{"compound": "Cs3LuAs2", "space_group": "Ibam, orthorhombic", "method": "r2SCAN+rVV10", "net magnetic moment [μB/atom]": 0.00}